r²SCAN+rVV10 predicts that Ta₂RuOs in #225 has a volumetric mass density of 17.18 g/cc, an atomisation energy per atom of 8.31 eV per atom and a DOS at E_F of 0.816 per eV per atom. r²SCAN predicts that Hf₁₂Si₁₃ in #59 has a volumetric mass density of 9.92 g/cc, a formation energy with respect to competing phases of 4 meV/atom, an atomisation energy per atom of 6.30 eV per atom and a DOS at E_F of 0.22 per eV per atom. PBEsol gives Cs₂Au₃Se₄ in #69 a volumetric mass density of 7.15 g/cc, a formation energy with respect to competing phases of 142 meV/atom and a DOS at E_F of 0.64 per eV per atom. r²SCAN predicts that ScTaC₂ in #227 has a volumetric mass density of 8.88 g/cc, a formation energy with respect to competing phases of -37 meV/atom, an atomisation energy per atom of 7.61 eV per atom and a DOS at E_F of 0.13 per eV per atom. r²SCAN+U gives Gd₁₆Ti₁₅O₄₅(BO₃) in #1 a volumetric mass density of 7.02 g/cc and a formation energy with respect to competing phases of 22 meV/atom. r²SCAN predicts that Ga₂S₃ in #122 has a volumetric mass density of 3.64 g/cc, a formation energy with respect to competing phases of 19 meV/atom and an atomisation energy per atom of 3.68 eV per atom. Experiment gives Ga2S3 (Cc) a cohesive energy of 3.92 eV per atom (heats of formation). Experiment gives Ga2S3 (hexagonal) a density of 3.7 g/cm³. r²SCAN predicts that La₃O₃(O₂)₂ in #12 has a volumetric mass density of 5.36 g/cc, a formation energy with respect to competing phases of 64 meV/atom and an atomisation energy per atom of 5.93 eV per atom. r²SCAN gives Y₂Hf₃Te₂ in #139 a volumetric mass density of 8.97 g/cc, a formation energy with respect to competing phases of 74 meV/atom, an atomisation energy per atom of 5.37 eV per atom and a DOS at E_F of 0.43 per eV per atom.